DFT results

| crystal | space group | system | functional | remark | result |
|---|---|---|---|---|---|
| Ga$_2$Mo$_2$C | #194 | - | r2SCAN+rVV10+SOC | - | density of states within about 0.2 eV of the Fermi level 0.389 states/eV per atom |
| AlPt$_2$Sc$_3$ | #71 | biaxially strained by -3% in the (001) plane | LDA | - | density of states within about 0.2 eV of the Fermi level 0.629 states/eV per atom; energy relative to the unstrained cell 20.33 meV/atom; mean in-plane stress, positive in tension -6.265 GPa |
| Pt$_2$SnSe$_6$ | #164 | under biaxial strain of +1.5% in the (0001) plane, other dimensions fixed | r2SCAN+D3(BJ)+SOC | - | density of states within about 0.2 eV of the Fermi level 0.093 states/eV per atom; energy relative to the unstrained cell 6.210 meV/atom; mean in-plane stress, positive in tension 2.803 GPa |
| Bi$_2$Cu$_2$Ba | #129 | - | OFR2 | doubtful | density of states within about 0.2 eV of the Fermi level 0.367 states/eV per atom |
| Ga$_3$MgCa$_2$ | #166 | - | HSE06 | - | density of states within about 0.2 eV of the Fermi level 0.400 states/eV per atom; shear modulus (Hill average) 30.31 GPa; Young's modulus (Hill average) 73.99 GPa; elastic constant C11 77.18 GPa; elastic constant C12 31.45 GPa; elastic constant C13 15.60 GPa |
| ditungsten nitride | #194 | biaxially strained by -0.8% in the (0001) plane | BLYP | - | density of states within about 0.2 eV of the Fermi level 0.655 states/eV per atom; energy relative to the unstrained cell 3.248 meV/atom; mean in-plane stress, positive in tension -5.176 GPa |
| Ru$_2$MoSi | #123 | - | r2SCAN+rVV10 | - | density of states within about 0.2 eV of the Fermi level 0.544 states/eV per atom; mean Fermi velocity 5.496 10⁵ m/s |
| Si$_4$Ge$_3$Sn | #8 | biaxially strained by -1% in the (001) plane | SCAN+rVV10 | - | density of states within about 0.2 eV of the Fermi level 0.022 states/eV per atom |